Computed values

| compound | symmetry | theory | remark | result |
|---|---|---|---|---|
| Al<sub>3</sub>InP<sub>2</sub>Sb<sub>2</sub> | Cm | r2SCAN+SOC | - | volume 25.8 Å³ per atom |
| WV<sub>2</sub>HfN<sub>4</sub> | Pmm2 | GGA-PBEsol | doubtful | intrinsic resistivity at 300 K 52.3 uOhm cm |
| Nb<sub>2</sub>TiC<sub>2</sub> | R-3m | MACE-MPA-0 (machine-learned potential) | without LO-TO splitting | highest-frequency Γ mode without LO–TO splitting 643 1/cm |
| YPd2Zn | Fm-3m | r2SCAN-L | - | computed bandgap energy 0.00 eV |